First-principles data

Q: What does DFT-r2SCAN give for monoclinic La2FeIr2 in C2/c?
A: The density is 10.91 g/cm³, the cohesive energy is 5.89 eV/atom and the states at Fermi level is 0.595 per eV per atom.

Q: What does HSE06+D3 give for orthorhombic Pb2UO5 in Immm?
A: The theoretical least direct gap is 3.22 eV, the theoretical band gap with spin-orbit coupling is 2.99 eV, the density is 9.48 g/cm³ and the energy above competing phases is 22 meV/atom.